First-principles data

Ag2 Ge1 Si1 Sr1 [I4mm], (100) surface plane, film 4.4 angstroms in thickness; HSE06 hybrid DFT; theoretical VBM–CBM gap: 0.00 eV
LaLuO3 [P63/mmc]; DFT (PBEsol); theoretical VBM–CBM gap: 3.11 eV [experimental value: LaLuO3 (perovskite, Pnma): optical gap 5.6 eV]
Fe3Co2Ni7 [C2], (001) surface, 18.1 Å film; DFT (PBEsol); theoretical VBM–CBM gap: 0.00 eV
Al3 As3 In2 P2 [C2], (100) surface plane, film 9.1 angstroms in thickness; r2SCAN meta-GGA; theoretical VBM–CBM gap: 1.31 eV